Simulation summary

According to LDA, the (010) surface of eta2-AlCu in C2/m (6.0 Å film) has a surface energy of 1.5 J/m2.